Computed values

[GGA-PBE] NbWMoSi6 in Fmm2: calculated energy band gap = 0.0 eV
[B3LYP+D3(BJ)] InGa3Al2N6 in Cm: calculated energy band gap = 3.3 eV
[HSE06@PBE] AlB3N4 in Pmm2, at a pressure of 2 GPa: calculated energy band gap = 3.7 eV
[HSE06@PBE] ordered HfS0.5Se1.5, two-dimensional crystal, +3% equibiaxial in-plane strain: calculated energy band gap = 1.9 eV
[r2SCAN meta-GGA] WPtS4 in P2/m: calculated energy band gap = 0.0 eV
[DFT-LDA] ordered Hf0.5Ti0.5O2 in Pmn2_1, under +1.12% shear between [001] and [010]: calculated energy band gap = 3.4 eV [experiment: Hf0.5Ti0.5O2 (orthorhombic, Pbcn): optical gap = 3.42 eV (nanostructure, nanocrystalline sputtered film, allowed indirect transition, optical transmission)]
[LAK] VTaC2 in R-3m: calculated energy band gap = 0.0 eV
[GGA-PBE] BaSrReSnO6 in P3m1, in the BaSrMnSnO6 lattice: calculated energy band gap = 0.2 eV
[GGA-PBEsol] HfZrO4 in Cmmm, -3% biaxial strain in the (001) plane: calculated energy band gap = 3.8 eV
[HSE06+D3(BJ)] monoclinic HfO2 in P21/c, +2.4% uniaxial strain along [010], other dimensions held: calculated energy band gap = 5.6 eV [experiment: unstrained HfO2 (monoclinic, P21/c): band gap = 6.0 eV (approximate)]
[HSE06 hybrid DFT] Bi2PCl2I, two-dimensional crystal: calculated energy band gap = 1.9 eV
[HSE06+D3(BJ)] ordered In0.5Al0.5N in Cm, -3% uniaxial strain parallel to [100]: calculated energy band gap = 2.4 eV [experiment: In0.5Al0.5N (alloy, wurtzite, P63mc): optical gap = 2.56 eV (film, sputtered on sapphire, degenerate n-type 10^20-10^21 cm-3, Burstein-Moss shifted)]
[HSE06@PBE] LuF3 in P-3m1, -2.4% uniaxial strain parallel to [0001]: calculated energy band gap = 9.9 eV
[PBE+D4] Ba2H3NO6 in P-62m: calculated energy band gap = 2.7 eV
[GGA-PBEsol] IrAl3 in Pm-3m: calculated energy band gap = 0.0 eV
[HSE06@PBE] SiO2 in Ima2, -0.75% uniaxial strain parallel to [100]: calculated energy band gap = 7.4 eV [experiment: unstrained SiO2 (phase not stated): band gap = 9.0 eV (indirect)]
[r2SCAN+rVV10] Zr2Mo2C3Si in P6_3mc, +1.5% uniaxial strain parallel to [1-100]: calculated energy band gap = 0.0 eV
[SCAN] InScAl2N4 in P-42m, in the InGaAl2N4 lattice: calculated energy band gap = 2.9 eV
[GW (G0W0 from PBE)] AlN in F-43m: calculated energy band gap = 4.6 eV [experiment: band gap = 5.4 eV (zincblende, 298 K)]
[HSE06 hybrid DFT] Sc2SeTe2, two-dimensional crystal, uniaxially strained in-plane by -2.4%, normal to a shortest lattice vector: calculated energy band gap = 1.1 eV
[HSE06@PBE] PdZnP4 in Pc: calculated energy band gap = 1.1 eV
[GW (G0W0 from PBE)] WO3 in Pm-3m: calculated energy band gap = 0.9 eV [experiment: WO3 (P21/c): band gap = 2.8 eV (approximate)]
[PBE0@PBE] AlBN2 in Pmmn: calculated energy band gap = 5.4 eV
[GGA-PBE] ordered GaSb0.25P0.75 in P-43m: calculated energy band gap = 0.3 eV